Simulation summary

Compound, Space group, System, Method, Isotropic ¹³C hyperfine coupling a [MHz], Axial ¹³C hyperfine coupling b (A∥ = a + 2b) [MHz], Net spin on the atom (in its Voronoi cell) [electrons]
4H-SiC, P6₃mc, "Be_Si–Sc_Si, 4H polytype, charge -2, spin 1/2, on the hexagonal site of Si and the quasi-cubic site of Si, about Cs symmetry, nucleus: C with 3 Si at 1.84 Å and 1 Be at 1.87 Å, 2.93 Å from the atom with the most spin, mean of 2 alike", PBEsol on HSE06 geometries, 13.3, 4.57, 0.045